Simulation summary

tetragonal Y2PdGe2 (P4/mbm, No. 127) by r²SCAN => average DOS within approximately ±0.4 eV of the Fermi level 0.553 states/eV per atom